Task: estimate the r2SCAN on HSE06 geometries result for Sc on Sn's site in rutile SnO2 (P42/mnm) (charge +1, spin 1, about C2v symmetry, nucleus: Sn with 6 O at 2.06 to 2.08 Å, 3.61 Å from the atom with the most spin, mean of 4 alike) (remark: the isotropic part lacks core polarization).
Answer: isotropic ¹¹⁹Sn hyperfine coupling a 21.2 MHz and axial ¹¹⁹Sn hyperfine coupling b (A∥ = a + 2b) -0.58 MHz